Computed values

Ca₂Mg₂Si₃Ge₃ in Pm, no. 6
functional: r2SCAN+D3(BJ)
energy of mixing from CaMgSi3 and CaMgGe3 in the Pmn21 structure: -35.33 meV/atom